formula  symmetry  theory  average distance from the Mo site to its 2 nearest neighbors [Å]
V2MoN  C2/m, #12  r2SCAN  2.161